HgNi2As2O8 [Fddd] was studied in PBE+U, where its largest spin moment on one atom equals 1.790 μB.

Within PBE, calcite-type cobalt carbonate (-1.5% axial strain in the [0001] direction) is found to have a largest spin moment on one atom of 2.485 μB, an energy relative to the unstrained cell of 0.733 meV/atom and a uniaxial stress, positive in tension of -1.733 GPa.

Within r²SCAN, Mn3Sn3SiO8 [Cmc21] is found to have a largest spin moment on one atom of 4.430 μB.

Within r²SCAN, RbNiBO3 [P212121] is found to have a largest spin moment on one atom of 1.640 μB.